We ran RPBE at r2SCAN's lattice on C at the Si position adjacent to a Si vacancy in zinc-blende Si0.5Ge0.5 (alloy with long-range order, defect charge +1, defect symmetry Cs) (remark: the cell may be too small; may depend on the cell's size and k-points) and found that its average C–Ge bond length over 4 bonds to the defect C is 2.099 Å.